Relaxed structures from a DFT study of As on Se's site at the Zn core of the 30° Shockley partial in ZnSe (F-43m)

They can include metastable forms and reference structures, such as a clean host or a free molecule. Learned potentials proposed many of the starting structures, and made any amorphous part.

The defect in the dipole's cell (AsSe287Zn288, charge -1), relaxed in r2SCAN:
576
Lattice="21.4935 -19.6491 0.9503 20.2659 19.6491 -1.1305 0 0 16.0278" pbc="T T T"
Se 11.001 9.373 -0.536
Zn 27.235 10.26 -0.523
Se 27.236 12.689 -0.486
Se 15.693 6.114 -0.379
Se 22.666 6.133 -0.351
Zn 18.011 6.931 -0.353
Zn 24.954 6.981 -0.414
Se 17.985 9.388 -0.377
Se 24.94 9.416 -0.431
Zn 13.327 10.175 -0.437
Zn 20.31 10.204 -0.38
Se 13.352 12.655 -0.435
Se 20.309 12.664 -0.354
Zn 15.688 13.456 -0.366
Zn 22.629 13.49 -0.394
Zn 22.726 3.695 -0.269
Se 22.663 15.944 -0.319
Zn 18.074 16.76 -0.27
Se 25.252 -0.429 -0.066
Zn 20.613 0.415 -0.085
Zn 27.492 0.467 -0.091
Zn 13.694 0.392 -0.033
Se 16.167 -3.691 0.148
Se 23.121 -3.684 0.095
Zn 18.452 -2.861 0.085
Zn 25.429 -2.884 0.123
Se 27.865 -6.953 0.249
Se 30.204 -3.631 0.232
Se 13.922 -6.967 0.331
Zn 30.188 -6.137 0.324
Zn 11.544 -2.864 0.289
Zn 9.286 -6.148 0.541
Se 9.273 -3.732 0.615
Zn 32.557 -2.92 0.572
Se 37.228 -3.722 0.66
Zn 4.721 -2.858 0.746
Se 39.685 -0.424 0.805
Se 4.803 -0.405 0.855
Se 32.768 -0.421 0.852
Zn 37.41 0.414 0.854
Zn 9.389 0.276 1.049
Zn 2.539 0.424 0.952
Se 37.578 2.864 1.058
Zn 5.122 3.672 1.193
Zn 33.081 3.796 1.202
Se 33.068 6.21 1.27
Zn 30.742 0.67 1.402
Se 9.817 2.76 1.365
Zn 7.518 6.891 1.399
Se 30.755 3.033 1.452
Se 12.166 6.044 1.535
Zn 28.409 7.035 1.458
Se 28.411 9.456 1.469
Zn 26.08 13.506 1.534
Zn 12.175 3.535 1.59
Se 26.134 6.16 1.588
Zn 14.485 6.882 1.612
Se 14.489 9.361 1.572
Se 21.467 9.396 1.625
Zn 16.816 10.178 1.622
Zn 23.773 10.225 1.581
Se 16.835 12.648 1.639
Se 23.77 12.669 1.608
Se 16.958 2.853 1.725
Se 23.902 2.856 1.745
Zn 19.255 3.677 1.746
Zn 26.159 3.73 1.662
Se 19.188 6.126 1.664
Zn 21.495 6.95 1.652
Zn 19.164 13.471 1.654
Se 19.206 15.935 1.724
Zn 21.538 16.77 1.699
Se 21.79 -0.419 1.936
Se 28.712 -0.411 1.938
Zn 17.149 0.405 1.916
Zn 24.067 0.418 1.918
Se 14.882 -0.425 1.972
Se 24.25 -16.767 2.106
Zn 19.64 -15.946 2.132
Se 19.633 -3.682 2.098
Se 26.643 -3.681 2.147
Zn 14.973 -2.866 2.139
Zn 21.93 -2.867 2.085
Se 19.701 -13.494 2.208
Se 26.658 -13.506 2.224
Zn 22.027 -12.674 2.189
Se 22.042 -10.216 2.211
Zn 17.417 -9.388 2.249
Zn 24.365 -9.411 2.227
Se 17.387 -6.947 2.229
Se 24.356 -6.947 2.192
Zn 26.677 -6.155 2.237
Zn 19.691 -6.129 2.18
Zn 28.964 -2.898 2.192
Zn 15.123 -12.641 2.292
Se 29.014 -10.266 2.317
Se 15.109 -10.211 2.328
Se 31.35 -6.958 2.348
Zn 12.748 -6.134 2.335
Se 12.706 -3.716 2.286
Zn 31.335 -9.451 2.401
Zn 10.458 -9.385 2.481
Se 10.447 -6.964 2.529
Zn 33.689 -6.187 2.513
Se 33.731 -3.702 2.579
Zn 8.13 -2.827 2.629
Se 5.826 -3.711 2.735
Zn 36.087 -2.907 2.665
Se 36.23 -0.436 2.844
Zn 40.857 0.417 2.817
Se 1.375 -0.415 2.946
Zn 6.013 0.363 2.865
Zn 33.989 0.461 2.879
Se 8.224 -0.466 2.978
Zn 36.475 3.717 3.074
Se 6.262 2.839 3.196
Se 34.149 2.888 3.184
Zn 31.909 7.028 3.291
Zn 8.664 3.499 3.382
Se 8.67 6.03 3.405
Se 29.593 6.235 3.447
Zn 29.552 3.83 3.471
Zn 10.989 6.87 3.516
Se 10.997 9.364 3.465
Zn 27.235 10.259 3.486
Se 27.235 12.687 3.524
Se 13.435 2.8 3.633
Se 15.69 6.107 3.626
Zn 24.954 6.98 3.597
Se 17.984 9.385 3.627
Se 24.939 9.415 3.579
Zn 13.323 10.171 3.565
Zn 20.308 10.202 3.634
Se 13.351 12.652 3.569
Zn 15.686 13.455 3.643
Zn 22.629 13.489 3.628
Se 27.337 2.888 3.67
Zn 15.73 3.643 3.703
Zn 22.726 3.694 3.741
Se 22.666 6.133 3.659
Zn 18.007 6.927 3.667
Se 20.309 12.663 3.651
Se 22.663 15.944 3.692
Zn 18.073 16.76 3.733
Se 20.441 2.857 3.764
Se 11.444 -0.511 3.859
Se 18.328 -0.415 3.938
Se 25.253 -0.431 3.937
Zn 20.608 0.414 3.924
Zn 27.492 0.467 3.916
Zn 13.652 0.327 3.979
Se 20.768 -16.775 4.127
Zn 23.106 -15.951 4.112
Se 23.123 -3.685 4.102
Zn 18.446 -2.86 4.091
Zn 25.431 -2.886 4.129
Se 23.171 -13.49 4.189
Zn 18.566 -12.665 4.22
Zn 25.506 -12.688 4.221
Se 18.57 -10.217 4.247
Se 25.527 -10.218 4.236
Zn 20.884 -9.4 4.215
Se 20.864 -6.948 4.186
Zn 16.212 -6.123 4.233
Zn 23.176 -6.142 4.187
Se 16.158 -3.685 4.151
Se 30.204 -3.63 4.24
Se 16.246 -13.491 4.284
Zn 13.944 -9.388 4.339
Zn 27.859 -9.429 4.303
Se 13.917 -6.96 4.332
Se 27.864 -6.946 4.256
Zn 30.188 -6.136 4.333
Zn 11.56 -2.844 4.328
Se 11.633 -10.2 4.465
Zn 9.281 -6.133 4.554
Se 9.271 -3.724 4.613
Zn 32.556 -2.919 4.581
Se 37.227 -3.723 4.664
Zn 4.72 -2.859 4.76
Se 39.684 -0.424 4.808
Se 4.803 -0.406 4.878
Se 32.766 -0.42 4.861
Zn 37.41 0.414 4.861
Zn 2.538 0.423 4.963
Se 37.579 2.864 5.065
Zn 5.111 3.676 5.184
Zn 33.079 3.797 5.21
Se 33.066 6.211 5.278
Zn 30.741 0.671 5.41
Se 9.897 2.766 5.437
Zn 7.513 6.905 5.375
Se 30.752 3.035 5.46
Se 12.182 6.086 5.54
Zn 28.406 7.034 5.465
Se 28.418 9.454 5.471
Zn 26.082 13.509 5.545
Zn 12.206 3.604 5.588
Se 26.133 6.16 5.596
Zn 14.503 6.9 5.62
Se 14.487 9.373 5.574
Se 21.459 9.403 5.622
Zn 16.815 10.18 5.634
Zn 23.765 10.219 5.604
Se 16.837 12.652 5.642
Se 23.774 12.671 5.621
Se 23.904 2.847 5.746
Se 16.953 2.853 5.729
Zn 26.157 3.732 5.668
Se 19.189 6.129 5.677
Zn 21.499 6.963 5.675
Zn 19.166 13.479 5.665
Se 19.204 15.943 5.726
Zn 21.535 16.773 5.709
Zn 10.272 0.277 5.766
Zn 19.251 3.682 5.756
Se 21.789 -0.423 5.94
Se 28.71 -0.409 5.946
Zn 17.15 0.408 5.929
Zn 24.067 0.412 5.921
Se 14.885 -0.428 5.99
Se 24.244 -16.768 6.113
Zn 19.641 -15.946 6.14
Se 19.631 -3.684 6.101
Zn 21.929 -2.87 6.09
Se 19.702 -13.494 6.215
Se 26.655 -13.502 6.225
Zn 22.028 -12.674 6.197
Se 22.043 -10.216 6.219
Zn 24.366 -9.412 6.236
Se 17.386 -6.948 6.233
Se 24.356 -6.947 6.2
Zn 26.677 -6.155 6.247
Zn 19.69 -6.131 6.186
Se 26.642 -3.68 6.155
Zn 14.983 -2.866 6.158
Zn 28.962 -2.897 6.2
Zn 15.121 -12.64 6.298
Se 29.015 -10.257 6.315
Se 15.105 -10.209 6.333
Zn 17.415 -9.388 6.255
Zn 12.752 -6.149 6.349
Se 12.718 -3.73 6.304
Zn 31.341 -9.454 6.407
Se 31.354 -6.96 6.355
Zn 10.461 -9.389 6.484
Se 10.449 -6.968 6.532
Zn 33.693 -6.19 6.521
Se 33.734 -3.704 6.586
Zn 8.16 -2.86 6.649
Se 5.841 -3.701 6.744
Zn 36.091 -2.91 6.674
Zn 40.852 0.416 6.825
Se 8.212 -0.438 6.905
Se 36.232 -0.438 6.851
Zn 5.979 0.439 6.874
Zn 33.991 0.461 6.887
Se 1.368 -0.412 6.953
Zn 36.474 3.717 7.081
Se 6.273 2.883 7.193
Se 34.149 2.888 7.191
Zn 31.905 7.029 7.3
Zn 8.672 3.619 7.369
Se 8.664 6.102 7.4
Zn 29.548 3.833 7.479
Se 29.589 6.237 7.457
Zn 11.002 6.881 7.531
Se 11.005 9.373 7.477
Zn 27.235 10.259 7.486
Se 27.242 12.69 7.531
Se 13.444 2.829 7.638
Se 15.69 6.112 7.635
Zn 24.935 6.993 7.6
Se 17.978 9.39 7.621
Se 24.955 9.423 7.587
Zn 13.334 10.173 7.578
Se 13.357 12.653 7.579
Se 20.304 12.666 7.645
Zn 22.62 13.485 7.645
Se 27.333 2.891 7.679
Zn 15.748 3.654 7.717
Zn 22.725 3.694 7.739
Se 22.665 6.116 7.665
Zn 18.01 6.94 7.685
Zn 20.345 10.174 7.716
Zn 15.697 13.45 7.654
Se 22.664 15.946 7.696
Zn 18.079 16.754 7.745
Se 20.44 2.85 7.769
Se 11.451 -0.464 7.937
Se 18.333 -0.421 7.944
Se 25.25 -0.428 7.945
Zn 20.611 0.412 7.929
Zn 27.489 0.47 7.923
Zn 13.693 0.391 7.981
Se 20.767 -16.776 8.136
Zn 23.106 -15.951 8.122
Se 23.121 -3.684 8.109
Zn 18.45 -2.864 8.098
Zn 25.428 -2.882 8.136
Se 23.173 -13.49 8.197
Zn 18.564 -12.664 8.226
Zn 25.511 -12.691 8.231
Se 25.529 -10.221 8.244
Zn 20.883 -9.4 8.222
Se 20.863 -6.947 8.193
Zn 16.215 -6.13 8.24
Zn 23.174 -6.141 8.194
Se 16.165 -3.693 8.161
Se 30.204 -3.631 8.247
Se 16.245 -13.491 8.29
Se 18.568 -10.217 8.253
Zn 13.943 -9.394 8.349
Zn 27.864 -9.439 8.313
Se 13.921 -6.968 8.344
Se 27.866 -6.952 8.263
Zn 30.189 -6.138 8.339
Zn 11.544 -2.864 8.303
Se 11.629 -10.199 8.475
Zn 9.287 -6.146 8.556
Se 9.274 -3.729 8.629
Zn 32.557 -2.92 8.587
Se 37.231 -3.725 8.673
Zn 4.719 -2.856 8.764
Se 39.686 -0.427 8.819
Se 4.804 -0.402 8.869
Se 32.766 -0.42 8.867
Zn 37.412 0.413 8.869
Zn 2.539 0.425 8.966
Zn 9.389 0.278 9.061
Se 37.579 2.863 9.072
Zn 5.122 3.672 9.206
Zn 33.079 3.797 9.216
Se 33.065 6.21 9.284
Zn 30.74 0.671 9.416
Se 9.816 2.761 9.378
Zn 7.519 6.892 9.413
Se 30.752 3.035 9.466
Se 12.164 6.043 9.549
Zn 28.397 7.039 9.473
Se 28.412 9.459 9.483
Zn 26.079 13.517 9.548
Zn 12.174 3.535 9.604
Se 26.124 6.167 9.602
Zn 14.484 6.882 9.626
Se 14.492 9.359 9.586
As 21.468 9.396 9.637
Zn 16.833 10.163 9.637
Zn 23.682 10.203 9.597
Se 23.792 12.677 9.623
Se 16.949 2.839 9.738
Zn 26.15 3.74 9.676
Se 19.186 6.104 9.678
Zn 21.483 7.043 9.665
Se 16.845 12.641 9.653
Zn 19.184 13.46 9.667
Se 19.209 15.932 9.737
Zn 21.539 16.771 9.713
Se 23.898 2.853 9.758
Zn 19.243 3.674 9.759
Se 21.789 -0.422 9.949
Zn 17.145 0.397 9.93
Zn 24.065 0.419 9.931
Se 14.879 -0.431 9.986
Se 28.709 -0.409 9.952
Se 24.25 -16.766 10.12
Zn 19.64 -15.946 10.147
Se 19.632 -3.684 10.111
Zn 21.929 -2.868 10.099
Se 19.701 -13.494 10.222
Se 26.659 -13.505 10.238
Zn 22.027 -12.674 10.203
Se 22.042 -10.216 10.225
Zn 24.365 -9.411 10.241
Se 17.386 -6.948 10.243
Se 24.356 -6.946 10.206
Zn 19.69 -6.131 10.194
Se 26.641 -3.679 10.161
Zn 14.972 -2.87 10.153
Zn 28.962 -2.896 10.206
Zn 15.121 -12.641 10.306
Se 29.017 -10.265 10.331
Se 15.106 -10.211 10.342
Zn 17.415 -9.389 10.263
Zn 26.677 -6.154 10.251
Zn 12.747 -6.136 10.349
Se 12.705 -3.718 10.3
Zn 31.339 -9.452 10.416
Se 31.354 -6.958 10.362
Zn 10.455 -9.386 10.495
Se 10.448 -6.964 10.543
Zn 33.694 -6.19 10.527
Se 33.734 -3.704 10.592
Zn 8.135 -2.819 10.644
Se 5.835 -3.7 10.749
Zn 36.092 -2.91 10.68
Zn 40.857 0.416 10.831
Se 36.231 -0.438 10.858
Zn 6.014 0.365 10.879
Zn 33.99 0.461 10.893
Se 8.227 -0.458 10.994
Se 1.375 -0.413 10.96
Zn 36.475 3.716 11.088
Se 6.261 2.841 11.21
Se 34.149 2.887 11.197
Zn 31.905 7.029 11.305
Zn 8.663 3.5 11.396
Se 8.67 6.031 11.42
Zn 29.548 3.833 11.485
Se 29.589 6.237 11.461
Zn 10.989 6.87 11.53
Se 11.001 9.364 11.481
Zn 27.235 10.26 11.506
Se 27.242 12.69 11.536
Se 13.433 2.799 11.647
Se 15.688 6.105 11.639
Zn 24.934 6.994 11.612
Se 24.955 9.423 11.59
Zn 13.33 10.168 11.578
Zn 20.352 10.179 11.563
Se 13.356 12.65 11.584
Zn 22.621 13.486 11.618
Se 27.332 2.891 11.684
Zn 15.728 3.644 11.713
Se 22.664 6.115 11.669
Zn 18.007 6.938 11.656
Se 17.983 9.389 11.655
Se 20.306 12.667 11.681
Zn 15.696 13.449 11.652
Se 22.665 15.947 11.706
Zn 18.079 16.754 11.746
Se 20.441 2.85 11.776
Zn 22.727 3.694 11.76
Se 11.444 -0.512 11.874
Zn 20.607 0.412 11.937
Zn 27.489 0.47 11.929
Se 18.327 -0.419 11.952
Se 25.25 -0.428 11.953
Zn 13.652 0.327 11.993
Se 20.767 -16.776 12.141
Zn 23.106 -15.951 12.126
Se 23.122 -3.685 12.116
Zn 18.445 -2.863 12.105
Zn 25.429 -2.883 12.143
Se 23.171 -13.489 12.203
Zn 18.565 -12.665 12.233
Zn 25.507 -12.687 12.235
Se 25.528 -10.218 12.25
Zn 20.884 -9.401 12.229
Se 20.864 -6.948 12.201
Zn 16.212 -6.125 12.247
Zn 23.175 -6.142 12.201
Se 16.157 -3.687 12.165
Se 16.246 -13.492 12.297
Se 18.569 -10.217 12.261
Zn 27.86 -9.428 12.316
Se 13.917 -6.961 12.347
Se 27.864 -6.945 12.269
Zn 30.189 -6.136 12.346
Se 30.204 -3.63 12.253
Zn 11.563 -2.844 12.343
Zn 13.942 -9.389 12.354
Se 11.631 -10.199 12.481
Zn 9.283 -6.131 12.567
Se 9.274 -3.721 12.627
Zn 32.557 -2.92 12.593
Se 37.231 -3.726 12.679
Zn 4.72 -2.856 12.771
Se 39.686 -0.427 12.823
Se 4.804 -0.403 12.892
Se 32.767 -0.42 12.874
Zn 37.412 0.413 12.874
Zn 2.539 0.423 12.977
Se 37.58 2.863 13.079
Zn 5.11 3.676 13.198
Zn 33.079 3.797 13.222
Se 33.066 6.211 13.29
Zn 30.741 0.671 13.423
Zn 7.513 6.905 13.389
Se 9.897 2.766 13.452
Se 30.752 3.035 13.471
Zn 28.405 7.035 13.48
Se 28.42 9.455 13.495
Zn 26.082 13.51 13.548
Zn 12.206 3.604 13.601
Se 12.182 6.086 13.556
Se 26.132 6.16 13.608
Zn 14.503 6.901 13.627
Se 14.489 9.373 13.597
Zn 16.817 10.181 13.635
Zn 23.765 10.22 13.586
Se 23.775 12.672 13.623
Se 16.954 2.853 13.741
Zn 26.157 3.733 13.684
Se 19.189 6.129 13.679
Zn 21.5 6.963 13.657
Se 21.459 9.404 13.655
Se 16.838 12.652 13.663
Zn 19.167 13.48 13.669
Se 19.204 15.943 13.749
Zn 21.536 16.773 13.717
Zn 10.271 0.277 13.78
Se 23.904 2.848 13.771
Zn 19.251 3.683 13.759
Zn 17.15 0.408 13.941
Zn 24.067 0.413 13.94
Se 14.885 -0.428 14.004
Se 21.789 -0.422 13.955
Se 28.71 -0.41 13.958
Se 24.243 -16.767 14.127
Se 19.631 -3.683 14.116
Zn 21.929 -2.869 14.105
Zn 19.641 -15.946 14.153
Se 19.702 -13.494 14.229
Se 26.655 -13.502 14.239
Zn 22.028 -12.674 14.211
Se 22.043 -10.216 14.233
Zn 24.366 -9.411 14.249
Se 17.386 -6.948 14.248
Se 24.356 -6.947 14.214
Zn 19.69 -6.13 14.2
Se 26.642 -3.679 14.169
Zn 14.984 -2.866 14.171
Zn 28.962 -2.897 14.213
Zn 15.121 -12.64 14.312
Se 29.015 -10.257 14.328
Se 15.106 -10.209 14.347
Zn 17.415 -9.388 14.269
Zn 26.677 -6.155 14.26
Se 12.719 -3.73 14.319
Zn 31.341 -9.454 14.419
Se 31.354 -6.959 14.368
Zn 12.753 -6.149 14.364
Zn 10.462 -9.389 14.503
Se 10.45 -6.968 14.547
Zn 33.693 -6.19 14.531
Se 33.734 -3.704 14.599
Zn 8.16 -2.86 14.662
Zn 36.092 -2.91 14.685
Se 5.842 -3.701 14.755
Zn 40.852 0.416 14.838
Se 8.213 -0.439 14.92
Se 36.233 -0.438 14.864
Zn 5.98 0.439 14.888
Zn 33.991 0.46 14.899
Se 1.369 -0.412 14.968
Zn 36.475 3.717 15.094
Se 6.274 2.883 15.207
Se 34.149 2.887 15.204
Zn 31.909 7.028 15.313
Zn 8.672 3.618 15.383
Se 8.664 6.101 15.414
Zn 29.552 3.83 15.493
Se 29.593 6.235 15.469
Zn 11.001 6.882 15.545
Se 13.446 2.831 15.652
Se 27.337 2.888 15.692
Zn 15.751 3.654 15.727
Se 20.441 2.858 15.781
Se 11.452 -0.464 15.951
Se 18.335 -0.416 15.958
Se 20.767 -16.776 16.149
Zn 23.106 -15.951 16.136
Se 23.173 -13.49 16.211
Zn 18.565 -12.664 16.24
Zn 25.511 -12.692 16.245
Zn 20.883 -9.4 16.236
Se 20.863 -6.947 16.207
Zn 23.175 -6.141 16.208
Se 16.246 -13.491 16.303
Se 18.568 -10.216 16.267
Se 25.529 -10.221 16.258
Zn 27.863 -9.439 16.326
Zn 16.216 -6.128 16.255
Zn 13.946 -9.393 16.364
Se 11.633 -10.2 16.491
